DFT results

Formula; Case; Theory; Remark; Result
Si dangling bond (backed by two Si and one O) near the interface of SiO2 on Si(001) under 1.5% biaxial tension; 0.7 Å into the Si from interface 2, total charge 0, reaction: Si• + H2 → Si-H + H; HISS; "one path at one site in one model; the released atom ends up bonded, not free; the same calculation in HSE06 missed its lab check"; forward barrier 0.67 eV
Ca-Hf codoped zincblende AlN with 12.5% and 12.5% of the cations replaced, respectively; stress-free, Al36Ca6Hf6N48 SQS supercell, one configuration; LDA; not checked against measurements; energy relative to the wurtzite phase 71.2 meV per formula unit
hydroxylated monoclinic HfO2(-111) slab carrying 2.3 bridging and 2.3 terminal OH groups per square nanometer; "band of the skeletal bend at C bonded to C and three F (mixed with the skeletal bend at Hf bonded to seven O; skeletal bend at C bonded to C and two O; the 4th highest in wavenumber of 4 such; one mode per cell) at the reacting site after the step OH* + CF3COOH → O2CCF3* + H2O, slab model with a cell area of 1.3 nm²"; PBEsol; "not checked against measurements; the product may have lower forms"; infrared intensity (per cell, field normal to the surface) 0.0 km/mol
dissociative electron attachment to gas-phase Sb(CF3)3 forming CF3⁻ and Sb(CF3)2; -; r2SCAN-D4//ωB97X-D3(BJ); not checked against measurements; thermochemical threshold energy at 0 K 0.67 eV
near-interfacial V_O in an amorphous HfO2/InGaZnO4 bilayer, both layers amorphous; 2.6 Å into the amorphous InGaZnO4 from interface 2, total charge +2, reaction: H in the O vacancy + H on a nearby anion → the vacancy + H2; r²SCAN; "one path at one site in one model; the end was held apart, and is no minimum; the H2 is bound to the site; not checked against measurements"; reaction energy (final less initial state) 1.62 eV
polar orthorhombic (Pca21) HfO2 with Gd on 12.5% of the cation sites, Ge on 6.25% of the cation sites and compensating vacancies on 3.12% of the O sites; stress-free, one quasi-random Hf26Gd4Ge2O62 cell; HSE06; not checked against measurements; "Hill bulk modulus 191 GPa; Hill shear modulus 86 GPa"
anatase TiO2(101) after fluorination to 10.3 F nm⁻²; reaction Ti* + 4 F* + 4 Hhfac(g) → Ti vacancy + Ti(hfac)4(g) + 4 HF(g) at a top Ti atom (originally bonded to 4 O and 2 F), in-plane supercell area: 1.16 nm2; r2SCAN+rVV10; this method missed its lab check on which materials etch; overall reaction energy per atom removed 4.31 eV
formation of MoNBr2* and H* from Mo(NH)Br2* on the Mo/N-terminated β-Mo2N(001) slab; -; harmonic transition-state theory on optB88-vdW//rev-vdW-DF2; "the same calculation in rev-vdW-DF2 missed its lab check on barriers; a lower path, on which other bonds change too, may exist"; "log10 of the forward rate constant in s⁻¹ (200 °C) 2.5; log10 of the forward rate constant in s⁻¹ (300 °C) 4.5; log10 of the forward rate constant in s⁻¹ (400 °C) 5.9; log10 of the backward rate constant in s⁻¹ (300 °C, per site at unit coverages) 1.4"
H interstitial in 1:1:2 (In:Ga:Zn) amorphous In-Ga-Zn oxide; realization no. 1 of the 162-atom cell; DD-PBE0; "a learned potential made the glass; not checked against measurements"; "transition level below conduction band (+1/-1, between each charge's most stable site, counting only the hydride at -1) -0.42 eV; transition level below conduction band (+1/-1, between each charge's most stable site) -0.09 eV"
amorphous Ga2O3; mean spectrum of 32 random O atoms, defect-free, 1 eV broadening, energy scale calibrated to ZnO's measured peak; LAK with a full core hole on r2SCAN geometries; "not checked against measurements; a learned potential made the glass"; peak cross-section of the O K-edge absorption (the only peak) 1.10 Mb
bcc Mo(110) / C54 TiSi2(001) junction; layers listed bottom to top, 11:4 surface-cell match, strain up to 2%, close-packed rows of each crystal rotated 12° from those of the previous one, a < b < c setting; r²SCAN; "this method missed its lab check; an idealized interface"; work of adhesion (between the lower Mo and the upper TiSi2) 4.10 J/m²
the gas-phase reaction MoOCl4 + SiF(OH)(OSiH3)2 → MoO(OSiF(OSiH3)2)Cl3 + HCl; "second reactant: a molecular model of a silanol beside a fluoride; surface modeled: silica"; transition-state theory with Eckart tunneling on PBE0-D3(BJ)//ωB97X-D3(BJ); not checked against measurements; "log10 of the rate constant in cm³ molecule⁻¹ s⁻¹ (100 °C, high-pressure limit) -18.3; log10 of the rate constant in cm³ molecule⁻¹ s⁻¹ (200 °C, high-pressure limit) -18.0; log10 of the rate constant in cm³ molecule⁻¹ s⁻¹ (300 °C, high-pressure limit) -17.8; log10 of the rate constant in cm³ molecule⁻¹ s⁻¹ (400 °C, high-pressure limit) -17.6"